First-principles data

[r2SCAN on r2SCAN+rVV10 geometries] bare bixbyite In2O3(111), surface In atom (bonded to 5 O, and to F of the adsorbate; 1.2 Å below the adsorbate-free surface's top heavy atom; one of 4 alike) beside reacted ClF3 (split into ClF2 (on In and O) and F (on In)), coverage 0.56 per nm² (remark: other products may be lower): Bader charge of In (ground state) = 1.97 e, Bader charge of In (with the core hole, counting its charge) = 2.42 e, range of the initial-state In 3d5/2 shifts over the like atoms (highest less lowest) = 0.35 eV
[r2SCAN on r2SCAN+rVV10 geometries] InP(110) (clean surface), surface In atom (bonded to 3 P, and to Cl of the adsorbate; 0.2 Å below the adsorbate-free surface's top heavy atom) beside reacted SiH2Cl2 (split into ClH2Si (on P) and Cl (on In)), 0.68 nm⁻² coverage (remark: other products may be lower): Bader charge of In (ground state) = 1.10 e, Bader charge of In (with the core hole, counting its charge) = 1.29 e